{"compound": "trigonal RbCdIrCl6", "space_group": "P312", "system": "neutral interstitial F, 27-atom cell", "method": "DFT (r2SCAN)", "maximum displacement of a host atom from its unrelaxed position [Å]": 2.639}
{"compound": "triclinic MgGaAlSe2Te2", "space_group": "P1", "method": "PET-OMat-S (machine-learned potential)", "G_VRH [GPa]": 16.62, "Young's modulus (Voigt–Reuss–Hill average) [GPa]": 41.79, "Voigt-Reuss-Hill Poisson ratio ν_VRH": 0.257}
{"compound": "tetragonal YZn2Al2", "space_group": "I4/mmm", "system": "neutral Al monovacancy, 25-atom cell, from the pure elements", "method": "DFT (r2SCAN)", "defect formation energy [eV]": 1.8}
{"compound": "orthorhombic Au6Ag2Ge(010) surface", "space_group": "Cmmm", "system": "7.0 Å film", "method": "hybrid DFT (HSE06)", "remark": "doubtful: it includes the strain energy of another functional's geometry", "surface energy σ [J/m2]": 0.9}
{"compound": "Ti4AuAg", "space_group": "P4/mmm", "system": "neutral Ti vacancy (next to 4 Ag and 8 Ti), 24-atom cell, from the pure elements", "method": "DFT (r2SCAN)", "defect formation energy [eV]": 2.7}
{"compound": "Zr2AuAg", "space_group": "P4mm", "method": "DFT-PBEsol", "electronic DOS in a window of about ±0.2 eV centered on the Fermi energy [states/eV per atom]": 0.537, "mean magnitude of the group velocity on the Fermi surface [10⁵ m/s]": 4.922, "G_VRH [GPa]": 58.95, "Young's modulus (Voigt–Reuss–Hill average) [GPa]": 154.2, "second-order elastic constant C11 [GPa]": 179.4, "second-order elastic constant C12 [GPa]": 112.5}
{"compound": "orthorhombic SrPtH4(001) surface", "space_group": "Immm", "system": "14.0 Å film", "method": "hybrid DFT (HSE06)", "film thickness (nucleus to nucleus) [Å]": 13.04, "separation of the closest pair of atoms [Å]": 1.635}
{"compound": "tetragonal NiSiP2", "space_group": "P-4m2", "method": "DFT (LDA)", "electronic DOS in a window of about ±0.4 eV centered on the Fermi energy [states/eV per atom]": 0.412}
{"compound": "orthorhombic LaAuZn2Si(100) surface", "space_group": "Imm2", "system": "12.7 Å film", "method": "hybrid DFT (HSE06)", "calculated E_g [eV]": 0.0}
{"compound": "trigonal Sn3Ge11Si2", "space_group": "P3m1", "system": "neutral Ge monovacancy (site 6 of 11), 48-atom cell, from the pure elements", "method": "DFT-PBEsol", "defect formation energy [eV]": 1.2}
{"compound": "rhombohedral MgZn6Se5Te2", "space_group": "R3m", "system": "neutral Se monovacancy (site 1 of 5), 42-atom cell", "method": "hybrid DFT (HSE06)", "calculated widest DOS gap near the Fermi level E_F [eV]": 1.226, "calculated ε(lowest unoccupied) − ε(highest occupied) [eV]": 1.226}
{"compound": "Mg2Pt9Ga", "space_group": "P4/mmm", "method": "OFR2", "electronic DOS in a window of about ±0.4 eV centered on the Fermi energy [states/eV per atom]": 0.729}
{"compound": "Ru3PtPd2Si3", "space_group": "Pm", "method": "HSE12s", "electronic DOS in a window of about ±0.4 eV centered on the Fermi energy [states/eV per atom]": 0.450}
{"compound": "monoclinic Mg5HfAu6", "space_group": "C2/m", "method": "DFT (r2SCAN)", "mean atomic volume [A^3/atom]": 18}
{"compound": "fergusonite LaNbO4", "space_group": "C2/c", "system": "Zn substituting for Nb, 1 in 4", "method": "DFT (r2SCAN)", "M_tot per cell [Bohr magnetons]": 3, "maximum local spin moment [Bohr magnetons]": 0.838}
{"compound": "tetragonal YTi2Co2(100) surface", "space_group": "I4/mmm", "system": "12.3 Å film", "method": "DFT (LDA)", "calculated E_g [eV]": 0.0}